Task: estimate the PBE result for Hf3Ir2Pt13Sn2 (P4/mmm, #123).
Answer: volume 16.4 Å³/atom